DFT results

1. NbIrGe (space group P-42m, No. 111): PET-OMat-S (machine-learned potential) bulk modulus 169 GPa
2. HfRu4Zn2Ge (space group P4/mmm): r²SCAN cell length a 4.303 Å, lattice parameter c 6.147 Å, mass per unit volume 11.47 g/cc, mean nearest-neighbor separation 2.613 Å
3. Na2PdCl6 (space group R-3, No. 148): rev-vdW-DF2 conduction-band effective mass 1.85 mₑ
4. Ba6MgHg (space group I4/mmm): PBEsol bulk modulus 13 GPa
5. Al5P2As2Sb (space group C2, No. 5): PBEsol (remark: doubtful) conduction-band effective mass 0.31 mₑ
6. Cu2SiS3 (space group Cc), on the lattice of Cu2SiSe3: r2SCANh computed minimum direct band gap 2.304 eV
7. ScCoC (space group P42/mmc, No. 131), treated as non-magnetic: PBEsol electronic DOS in a window of about ±0.4 eV centered on the Fermi energy 0.664 states/eV per atom, relative energy (reference: run with ferromagnetic initial moments) 2.49 meV per Co atom
8. C2H2Cl4 (space group P21/c): r2SCAN+rVV10 (remark: doubtful) directional harmonic mean hole mass ⟨1/mh*⟩⁻¹ 2.819 mₑ